Simulation summary

[r2SCAN+rVV10//rev-vdW-DF2] CH2CHCH adsorbed on the Rh(111) surface precovered with 9.9 × 10^14 O atoms/cm², slab area 1.01 × 10⁻¹⁴ cm² per cell (remark: the same calculation in rev-vdW-DF2 missed its lab check on clean surfaces; the layer rearranges into a higher form than its reference, and a lower one may exist; the search may have missed a lower arrangement of the layer; the slab's lower magnetic state isn't used): ΔEf [CH4(g)/H2(g) reference] = 3.73 eV, ΔE_ads relative to the clean surface (positive = weaker adsorption) = 1.30 eV
[r²SCAN] wurtzite GaN doped with 41.7% Sc on the cation sites, zero pressure, single Ga28Sc20N48 SQS realization, uniform (no nucleation or domain walls) switching through the layered hexagonal structure (remark: the same calculation in r2SCAN+rVV10 missed its lab check; real films switch at far lower fields): intrinsic coercive field from the maximum slope of the switching path, forward = 14.2 MV/cm, intrinsic coercive field from the maximum slope of the switching path, backward = 14.3 MV/cm
[r2SCAN+rVV10] Si(OEt)4 adsorbed on Si(100)-(2×1), with one NH2 and one H on each dimer, and every NH2 on the same side of the row, coverage 0.85 per nm², intact: length of the shortest N-H···O H-bond, measured from the surface H atom to the acceptor = 2.11 Å, largest C-O bond length change upon adsorption = 0.017 Å, largest Si-O bond length change upon adsorption = 0.014 Å
[r²SCAN] CuAu-I ordered In0.5Ga0.5As in P-4m2, tetragonal, point defect In_As, In and Ga in alternate (001) planes (the real alloy is mostly random), charge 0, atom: Ga with 3 As at 2.46 to 2.48 Å and 1 In at 2.53 Å, 2.5 Å from the defect: Ga Bader charge q (ground state) = 0.45 e, change in Ga Bader charge relative to the perfect crystal = -0.23 e
[r²SCAN] AlN in P63mc, Y on Al's site at the prismatic stacking fault on (11-20), with a shift of 1/2[1-101], charge 0 (remark: not checked against measurements): segregation energy at the site closest to the fault plane (negative = bound) = -0.539 eV
[optB88-vdW on rev-vdW-DF2 geometries] clean (001) surface of monoclinic HfO2, ordered monolayer of the phosphonic acid C11H25O4P (R-PO(OH)2 → RPO3H* + H*, R = 11-hydroxyundecyl, H* on a surface anion), packing density 2.53 molecules/nm², 2 per supercell (remark: this kind of calculation missed its lab check; such changes were mostly too negative; protons moved, so the layer isn't quite the equation's product; includes a rearrangement of the surface): change in work function after coating, taken as the vacuum-level step with band bending neglected = -1.47 eV
[B2GP-PLYP-D3(BJ)//ωB97X-D3(BJ)] gas-phase ion-pair formation e⁻ + Ru(EtCp)Me(CO) → Ru(EtCp)(CO)⁺ + CH3⁻ + e⁻ (remark: not checked against measurements): reaction threshold energy from thermochemistry at 0 K = 8.83 eV
[PBEsol ΔSCF on r2SCAN+rVV10 geometries] bare C54-TiSi2(001), C atom (in C2H6AlCl; bonded to 3 H and Al, and to Ti of the surface; one of 2 alike) of reacted AlMe2Cl (inserted into a surface bond), coverage 0.64 per nm² (remark: its lab check passed, but had no case like this; the thin slab distorts; the surface is metastable, as it has a lower form; other products may be lower): carbon 1s electron binding energy below the Fermi level after calibration against a single experimental peak = 284.07 eV
[rev-vdW-DF2//r2SCAN+rVV10] InF3(01-12), reaction In* + 3 F* + 3 SiI4(g) → In vacancy + InI3(g) + 3 SiFI3(g) at a top In atom (originally bonded to 6 F), 1.17 nm² cell (remark: r2SCAN+rVV10 missed its lab check on which materials etch): ΔE_overall per atom removed = 0.03 eV
[r²SCAN] InGaZnO4 in a low-density amorphous state at 5.24 g/cm³, In atom (with a share of the trapped electrons; neighbours O at 2.09, 2.18, 2.19 and 2.19 Å; nearest metal In at 2.86 Å; 2.59 Å from the defect) at interstitial H (charge -1; as a hydroxyl; nearest metals In at 2.6 Å, Zn at 2.6 Å, Ga at 3.0 Å, Ga at 3.0 Å and Ga at 3.1 Å) (remark: such values missed their lab check, which had only other elements; a learned potential made the glass; metals trap two of the electrons, and in HSE06 such forms are almost never as stable as charge +1): ¹¹⁵In quadrupolar coupling constant C_Q = 123 MHz, asymmetry parameter η of the electric field gradient tensor = 0.15
[transition-state theory on r2SCAN+rVV10] otherwise H-passivated Si(001)-2×1 surface with rebonded SB steps, reaction SiHCl3(g) → SiHCl2* + Cl* (dissociative adsorption) at two neighbouring rebonded atoms at a step's foot (bare Ge and bare Ge), slab model with a 4.73 nm² lateral cell (remark: this method missed its lab check on barriers): log k (base 10, s⁻¹) referenced to the adsorbed state, T = 800 °C = 10.7, log k (base 10, s⁻¹) referenced to the adsorbed state, T = 1000 °C = 10.9
[PBEsol] (11-23) twin boundary in TaN with the WC structure (remark: not checked against measurements): grain boundary energy per unit area = 2.996 J m-2
[ωB97M-V//ωB97X-D3(BJ)] gaseous Ta(OMe)3, name: trimethoxotantalum (remark: the ion is at best metastable): Ta 5d character of the excess-electron orbital in the relaxed anion = 82 %, Ta 6s character of the excess-electron orbital in the relaxed anion = 6 %, proportion of the added electron's orbital lying outside the occupied shells of the free atoms at the optimized anion geometry = 5 %, RMS radius of the excess-electron orbital in the relaxed anion = 1.6 Å
[r2SCAN+rVV10 with HSE06 band edges] trigonal Te, point defect Ge_Te, optimal growth conditions for doping, Ge at -0.13 eV and Te at 0 eV on a chemical-potential scale where the pure elements are 0 (remark: an unsure finite-size correction; not checked against measurements): E_f(q = -2, EF = E_VBM) = 1.38 eV, formation energy with the Fermi level at midgap = 0.77 eV
[B2GP-PLYP-D3(BJ)//ωB97X-D3(BJ)] the gas-phase dissociative electron attachment e⁻ + GeMe(OH) → GeMe + OH⁻ (remark: not checked against measurements): reaction threshold energy from thermochemistry at 0 K = 2.67 eV
[rev-vdW-DF2] reaction CH3C(CH)CH2* + O* → CH3C(CH)CH* + OH* on the Mo(110) surface (remark: this method missed its lab check): reaction barrier referenced to the separately adsorbed reactants = 1.28 eV
[ωB97M-V//ωB97X-D3(BJ)] process GeCl(g) + e⁻ → Ge⁺(g) + Cl(g) + 2e⁻ (remark: not checked against measurements): reaction threshold energy from thermochemistry at 0 K = 11.73 eV
[B3LYP-D4/C-PCM] aqueous cleavage of the B-O bond of B(OH)2-OSi(OH)3 (a cluster model of borosilicate glass) by H2O2 (keeping its O-O bond), 3 additional explicit water molecules, 1 M etchant, associative mechanism (remark: this method missed its lab check): free energy rise between the two structures that determine the ωB97M-V barrier (25 °C) = 47.9 kJ mol⁻¹
[r2SCAN-D4/SMD//B3LYP-D4] aq. reaction producing CH4 + SiF(CH3)3 from Si(CH3)4 + HF, un-ionized molecules at 1 M in pure water, without explicit solvation (remark: checked against only a few measurements; the continuum hydrates HF too weakly): free-energy change ΔG from reactants to products at 25 °C = -149.8 kJ mol⁻¹
[binary-encounter-Bethe (BEB) theory on Hartree-Fock orbitals with an ωB97M-V threshold] gaseous SiFCl, name: chlorofluorosilylene: maximum total electron-impact ionization cross section = 6.79 Å²
[dielectric-dependent range-separated hybrid r2SCAN] free-standing monolayer h-BN hosting Sb at one B site beside one missing N atom: favored charge state with the Fermi energy at the gap centre = 0.00 e, highest accessible stable charge state q = 1 e, stable charge state, min. = -1 e
[HSE06] Si dangling bond (backed by two Si and one O) with added H near the interface of HfO2/SiO2 on Si(001), depth 0.6 Å in the Si, upper (001) face against SiO2, interface 1 (remark: one site in one model; shallow levels aren't counted; a lower structure may be missing): defect charge stable across the Si bandgap = 0.00 e
[DD-PBE0 on HSE06 geometries] Si2N2O in Cmc21, B on Si's site next to interstitial H, charge +1, spin 1/2, about C1 symmetry, nucleus: Si with 1 O at 1.61 Å and 3 N at 1.69 to 1.80 Å, 1.8 Å from the atom with the most spin (remark: the isotropic part lacks core polarization): ²⁹Si a_iso = 25.7 MHz, A_dip(²⁹Si) (A∥ = A_iso + 2A_dip) = -0.24 MHz
[ωB97M-V/SMD//B3LYP-D4 with no outer waters] aqueous [AuCl(H2O)3]²⁺, square planar, singlet: Au-Cl bond order (Wiberg) = 0.65, lowest Au–OH2 Wiberg bond index = 0.28, WBI_max(Au–OH₂) = 0.40